Computed values

When low-density amorphous InGaZnO₄ (5.53 g/cm³) with one O atom replaced by F (original O-site coordination: 1 Ga + 3 In at 1.90, 2.25, 2.25 and 2.32 Å, respectively) is calculated with HSE06 (remark: a learned potential made the glass; not checked against measurements; one site in one model), the reaction energy of filling the O vacancy (negative if favourable) (from ½F2, charge 0 when empty and +1 when filled, Fermi level at the conduction band minimum) is -3.19 eV and the reaction energy of filling the O vacancy (negative if favourable) (from ½F2, charge +2 when empty and +1 when filled, Fermi level at the conduction band minimum) is -3.93 eV.